{"compound": "Ni2CdO5", "space_group": "P-1", "method": "r2SCAN+U", "calculated minimum direct energy gap [eV]": 1.32}